KNaPH in P3m1 by vdW-DF2 → hole mass (harmonic mean over directions) 1.050 m_e, shear modulus (Hill average) 8.15 GPa, Young's modulus (Hill average) 21.17 GPa, elastic constant C11 42.46 GPa, elastic constant C12 16.82 GPa
magnesium mercury zinc selenide (MgHgZnSe₃) in Pmm2 by r²SCAN → hole mass (harmonic mean over directions) 0.320 m_e
magnesium mercury zinc sulfide (Mg₃Hg₂ZnS₆) in P3m1 by LDA → hole mass (harmonic mean over directions) 0.328 m_e
Na2MgI4 in I4/mmm by BLYP → hole mass (harmonic mean over directions) 1.176 m_e
rubidium lanthanum bromide (Rb₃LaBr₆) in R3̄ by GGA-PBEsol (remark: doubtful) → hole mass (harmonic mean over directions) 4.787 m_e
Ba₂AuO₂Cl in R3̄m by GGA-PBEsol (remark: doubtful) → hole mass (harmonic mean over directions) 3.943 m_e
BTaO4 in F-43m by HSE (remark: doubtful) → hole mass (harmonic mean over directions) 1.796 m_e
MgGa₂GeN₄ in Pmm2 by r²SCAN (remark: doubtful) → hole mass (harmonic mean over directions) 1.241 m_e
silver manganese tin sulfide (Ag₂MnSnS₄) in I4̄2m by r²SCAN (remark: doubtful) → hole mass (harmonic mean over directions) 1.439 m_e
Cd₄HgSeTe₄ in R3m by r²SCAN → hole mass (harmonic mean over directions) 0.132 m_e
Sr₃Se₂Te in P3̄m1 by TM → hole mass (harmonic mean over directions) 0.480 m_e
scandium gold oxide (ScAuO₂) in P6₃/mmc, -0.5% biaxial strain in the (0001) plane by LAK → hole mass (harmonic mean over directions) 0.613 m_e
MgPb2Se3 in P-3m1 by r²SCAN → hole mass (harmonic mean over directions) 0.206 m_e
sodium scandium sulfide (NaScS₂) in R3m by GGA-PBEsol → hole mass (harmonic mean over directions) 0.488 m_e, shear modulus (Hill average) 29.29 GPa, Young's modulus (Hill average) 74.70 GPa, elastic constant C11 116.1 GPa, elastic constant C12 34.44 GPa
ordered AlAs₀.₂Sb₀.₈ in R3m by LDA → hole mass (harmonic mean over directions) 0.200 m_e
Pb₇S₂Se₃Te₂ in R3m by AM05 → hole mass (harmonic mean over directions) 0.942 m_e
magnesium copper indium selenide (Mg₂CuInSe₄) in Cm by HSE12s (remark: doubtful) → hole mass (harmonic mean over directions) 0.462 m_e
LuScCu2O2Te2 in P4mm by GGA-PBEsol → hole mass (harmonic mean over directions) 0.408 m_e, shear modulus (Hill average) 35.04 GPa, Young's modulus (Hill average) 92.89 GPa, elastic constant C11 177.3 GPa, elastic constant C12 52.14 GPa
KAlSeS in C2 by WC (remark: doubtful) → hole mass (harmonic mean over directions) 2.109 m_e
cadmium mercury zinc telluride (CdHgZn₂Te₄) in P4̄m2 by GGA-PBEsol → hole mass (harmonic mean over directions) 0.097 m_e, shear modulus (Hill average) 18.17 GPa, Young's modulus (Hill average) 48.13 GPa, elastic constant C11 74.11 GPa, elastic constant C12 24.41 GPa
ordered LaI₀.₅Br₂.₅ in Cm by HSE06+D3(BJ) → hole mass (harmonic mean over directions) 0.779 m_e, shear modulus (Hill average) 14.85 GPa, Young's modulus (Hill average) 37.56 GPa, highest zone-centre vibration of the computed cell 167.9 cm⁻¹, energy of mixing from LaI3 and LaBr3 in the Cmcm structure 9.713 meV/atom, Poisson's ratio (Hill average) 0.264
potassium tin tungsten oxide (K₂SnWO₆) in Fm3̄m by LDA (remark: doubtful) → hole mass (harmonic mean over directions) 1.352 m_e
Ga₃Al₃P₂As₄ in P3m1 by optPBE-vdW → hole mass (harmonic mean over directions) 0.183 m_e
CuHg2BSe2S2 in Pmn21 by r²SCAN → hole mass (harmonic mean over directions) 0.233 m_e, shear modulus (Hill average) 25.91 GPa, Young's modulus (Hill average) 69.12 GPa, Poisson's ratio (Hill average) 0.334, longitudinal speed of sound in a polycrystal 3.879 km/s
ZnCd₂HgS₃Se in Pm by r²SCAN → hole mass (harmonic mean over directions) 0.295 m_e, highest zone-centre vibration of the computed cell 294.9 cm⁻¹, energy of mixing from Cd3HgS3Se and Zn3HgS3Se in the Pm structure 10.09 meV/atom
LuGe2NbO8 in I-4 by GGA-PBEsol (remark: doubtful) → hole mass (harmonic mean over directions) 1.545 m_e
RbAgZnS2 in C2/c by MS0 → hole mass (harmonic mean over directions) 0.446 m_e
Sc₂O₂Se in P3̄m1 by AM05 → hole mass (harmonic mean over directions) 0.455 m_e, shear modulus (Hill average) 73.43 GPa, Young's modulus (Hill average) 186.3 GPa, elastic constant C11 219.8 GPa, elastic constant C12 92.96 GPa
Hf₄N₄AtBr₃ in Fmm2 by HSE06+D3(BJ) → hole mass (harmonic mean over directions) 0.460 m_e, shear modulus (Hill average) 33.31 GPa, Young's modulus (Hill average) 81.23 GPa, highest zone-centre vibration of the computed cell 813.1 cm⁻¹, energy of mixing from HfNAt and HfNBr in the Pmmn structure 0.969 meV/atom, Poisson's ratio (Hill average) 0.219
Cu2HgSiSeS3 in Cm by GGA-PBEsol → hole mass (harmonic mean over directions) 0.279 m_e, shear modulus (Hill average) 28.78 GPa, Young's modulus (Hill average) 77.13 GPa, highest zone-centre vibration of the computed cell 486.6 cm⁻¹, energy of mixing from Cu2HgSiS4 and Cu2HgSiSe4 in the I-42m structure 3.569 meV/atom, Poisson's ratio (Hill average) 0.340
Ba3HgN2O in P4/mmm by HSE (remark: doubtful) → hole mass (harmonic mean over directions) 0.658 m_e
InGaAl3N5 in R3m by r²SCAN → hole mass (harmonic mean over directions) 0.709 m_e